Simulation summary

Calculations on Bi₃₁Ca₁₆AsO₆₄ [Cm, monoclinic] with HSE06 hybrid DFT yield a computed electronic band gap of 2.8 eV.

With r2SCAN meta-GGA, we obtain for Mo₂Ce₂C₃ [C2/m, monoclinic] a computed electronic band gap of 0.0 eV.